DFT results

SiH2IF (space group Cmc2_1) was studied in r²SCAN+D4, where its net moment equals 0.00 μB/atom.
NaAuCO3 (space group C2/c) was studied in r2SCAN, where its net moment equals 0.00 μB/atom.
SnF2 (space group Fm-3m) was studied in r²SCANh, where its net moment equals 0.00 μB/atom.
Cs2SiAs2 (space group Ibam) was studied in PBE, where its net moment equals 0.00 μB/atom.
Within r²SCAN+D3, (Se2S6)(I2) (space group C2/c) is found to have a net moment of 0.00 μB/atom.
MgBe2Nb2S6 (space group Pm) was studied in r2SCAN, where its net moment equals 0.00 μB/atom.
Within r²SCAN+U, BaSrCo2O5 (space group P4/mbm) is found to have a net moment of 0.00 μB/atom.
Within r2SCAN, NaAg3In2 (space group P6mm) is found to have a net moment of 0.00 μB/atom.
Na4FeOF4 (space group I4/mmm) was studied in r2SCAN, where its net moment equals 0.00 μB/atom.
Mn2SeS (space group Pmmn) was studied in r²SCAN+rVV10, where its net moment equals 0.00 μB/atom.
RbCrCl3 (space group Cc) was studied in r²SCAN+U, where its net moment equals 0.00 μB/atom.
CuAlSnS4 (space group I-4) was studied in r2SCAN, where its net moment equals 0.00 μB/atom.
Within r2SCAN, Cu2GaAlTe4 (space group I-4) is found to have a net moment of 0.00 μB/atom.
Within r2SCAN, K3Bi8 (space group P-4m2) is found to have a net moment of 0.00 μB/atom.
Within r2SCAN, Cs2Sr3Si8 (space group R-3m) is found to have a net moment of 0.00 μB/atom.
Within r2SCAN, B2 ZrRu (space group Pm-3m) is found to have a net moment of 0.00 μB/atom.
CaAlRuO5 (space group C2/c) was studied in r2SCAN, where its net moment equals 0.00 μB/atom.
W3Ni3BP2 (space group P-6) was studied in r2SCAN, where its net moment equals 0.00 μB/atom.
Within r2SCAN, KCuF4 (space group P2_1/m) is found to have a net moment of 0.33 μB/atom.
Within r2SCAN, AlAsO4 (space group C2221) is found to have a net moment of 0.00 μB/atom.
NaNb2Se4 (space group Pnnm) was studied in r²SCAN+rVV10, where its net moment equals 0.00 μB/atom.
Lu2Os3Zn (space group P6_3/mmc) was studied in r2SCAN, where its net moment equals 0.00 μB/atom.
Within r2SCAN, Fe11Co3Zn2 (space group Pm-3m) is found to have a net moment of 2.19 μB/atom.
Within r²SCAN+rVV10, Ho2SeS2 (space group C2) (remark: 4f moments left out) is found to have a net moment of 0.00 μB/atom.